DFT results

Task: estimate the r²SCAN result for the (001) surface of RbNaMgO2 (space group C2/c) (4.6 Å film).
Answer: electron affinity 1.52 eV

Task: estimate the GGA-PBEsol result for PdPt7Sn (space group Imm2).
Answer: formation energy -0.18 eV/atom